First-principles data

PBEsol predicts that SiC: 4H-SiC with 1 C and 1 N added, and 2 Si removed, structure accb9d has an energy relative to the initial configuration of -0.49 eV. PBEsol gives Si: the Si(001) surface with 1 Cl and 2 H added, structure 60e30d an energy relative to the initial configuration of -5.88 eV. PBEsol gives HfO2: monoclinic HfO2 with 2 C and 2 F added, and 2 O removed, structure 2b3cce an energy relative to the initial configuration of -0.97 eV.